Calculations on a neutral F monovacancy (VF) (site 3 of 3) in RbBeF3 (space group P212121, No. 19) (40-atom cell, from the pure elements) with DFT-r2SCAN yield a formation energy of 7.06 eV.

Calculations on the (110) surface of Zr2Ni2In (space group Cmmm) (3.8 Å film) with SevenNet-l3i5 (machine-learned potential) yield a surface energy of 1.48 J/m².